First-principles data

Calculations on monoclinic Na2BiInS4 (sodium bismuth indium sulfide) (P2/m) with PBEsol yield a hole effective mass (harmonic mean over directions) of 0.818 m0, a Voigt–Reuss–Hill shear modulus of 27.63 GPa, a Young's modulus (Voigt–Reuss–Hill average) of 69.18 GPa, a Poisson's ratio from the Hill-averaged bulk and shear moduli of 0.252 and a speed of sound (longitudinal, polycrystalline) of 4.227 km/s.

With PBEsol, we obtain for monoclinic HgGa2PbCl4 (mercury gallium lead chloride) (C2/m) a hole effective mass (harmonic mean over directions) of 0.506 m0, a Voigt–Reuss–Hill shear modulus of 8.76 GPa, a Young's modulus (Voigt–Reuss–Hill average) of 23.21 GPa, a Poisson's ratio from the Hill-averaged bulk and shear moduli of 0.326 and a speed of sound (longitudinal, polycrystalline) of 2.490 km/s.

Calculations on monoclinic Nb3VS10 (niobium vanadium sulfide) (Pm) with rVV10 (remark: doubtful: the gap is so narrow that the bands may be inverted) yield a hole effective mass (harmonic mean over directions) of 0.323 m0.

Calculations on orthorhombic BiSbO4 (Cmc2_1) with TASK yield a hole effective mass (harmonic mean over directions) of 1.788 m0.

With BLYP, we obtain for triclinic AuPbAsO4 (P-1) (remark: doubtful) a hole effective mass (harmonic mean over directions) of 1.566 m0.

With PBEsol, we obtain for tetragonal Al4AsSb3 (P-4m2) a hole effective mass (harmonic mean over directions) of 0.181 m0, a Voigt–Reuss–Hill shear modulus of 30.65 GPa, a Young's modulus (Voigt–Reuss–Hill average) of 78.09 GPa, an elastic stiffness c11 of 104.7 GPa and an elastic stiffness c12 of 25.25 GPa.

Calculations on monoclinic HgBiSbF8 (Cm) with AK13 yield a hole effective mass (harmonic mean over directions) of 2.189 m0.

With PBEsol, we obtain for monoclinic Na2Li2Zn2SeS3 (Cm) (remark: doubtful) a hole effective mass (harmonic mean over directions) of 0.675 m0.

Calculations on orthorhombic TlNbO4 (thallium niobium oxide) (Pnc2) with r2SCAN+D3(BJ)-ATM yield a hole effective mass (harmonic mean over directions) of 1.847 m0.

Calculations on rhombohedral KAg2SbCl6 (R-3) with r2SCAN (remark: doubtful) yield a hole effective mass (harmonic mean over directions) of 4.767 m0.

Calculations on cubic CsRbZnSe (cesium rubidium zinc selenide) (F-43m) with PBEsol yield a hole effective mass (harmonic mean over directions) of 0.894 m0, a Voigt–Reuss–Hill shear modulus of 8.15 GPa, a Young's modulus (Voigt–Reuss–Hill average) of 20.94 GPa, an elastic stiffness c11 of 22.16 GPa and an elastic stiffness c12 of 13.22 GPa.

Calculations on orthorhombic Be2PdO4 (beryllium palladium oxide) (Cmmm) with PBEsol yield a hole effective mass (harmonic mean over directions) of 1.968 m0.

Calculations on rhombohedral Pb2SnCl6 (lead tin chloride) (R-3m) with r2SCAN yield a hole effective mass (harmonic mean over directions) of 1.862 m0.

With PBEsol, we obtain for tetragonal CsRbCaCl4 (cesium rubidium calcium chloride) (I4mm) a hole effective mass (harmonic mean over directions) of 2.750 m0, a Voigt–Reuss–Hill shear modulus of 7.39 GPa, a Young's modulus (Voigt–Reuss–Hill average) of 19.73 GPa, an elastic stiffness c11 of 45.06 GPa and an elastic stiffness c12 of 5.55 GPa.

Calculations on ScYAl2N4 (P2/m) with AK13 yield a hole effective mass (harmonic mean over directions) of 0.525 m0.

Calculations on In2GaAl2N5 (Imm2) with r2SCAN yield a hole effective mass (harmonic mean over directions) of 0.440 m0.

Calculations on rhombohedral RbLi2BiCl6 (rubidium lithium bismuth chloride) (R-3) with AM05 yield a hole effective mass (harmonic mean over directions) of 3.064 m0.

With r2SCAN, we obtain for tetragonal MgWO4 (magnesium tungsten oxide) (I4_1/a) (remark: doubtful) a hole effective mass (harmonic mean over directions) of 1.850 m0.

With r2SCAN, we obtain for monoclinic HgBiOSe (C2) a hole effective mass (harmonic mean over directions) of 0.854 m0.

Calculations on rhombohedral RbCa2O6At (R-3) with EV93 (remark: doubtful) yield a hole effective mass (harmonic mean over directions) of 4.753 m0.

With PBEsol, we obtain for trigonal Hg2Be4S3Se3 (P3m1) a hole effective mass (harmonic mean over directions) of 0.614 m0, a Voigt–Reuss–Hill shear modulus of 35.11 GPa, a Young's modulus (Voigt–Reuss–Hill average) of 90.50 GPa, an elastic stiffness c11 of 107.3 GPa and an elastic stiffness c12 of 44.83 GPa.

With PBEsol, we obtain for hexagonal BaCdSe2 (barium cadmium selenide) (P6_3/mmc) a hole effective mass (harmonic mean over directions) of 0.283 m0, a Voigt–Reuss–Hill shear modulus of 17.31 GPa, a Young's modulus (Voigt–Reuss–Hill average) of 46.70 GPa, an elastic stiffness c11 of 71.42 GPa and an elastic stiffness c12 of 45.08 GPa.

With mBEEF, we obtain for rhombohedral InAl4PAs4 (R3m) a hole effective mass (harmonic mean over directions) of 0.294 m0.

With r2SCAN, we obtain for LuTaN2O (Pmc21) a hole effective mass (harmonic mean over directions) of 0.673 m0.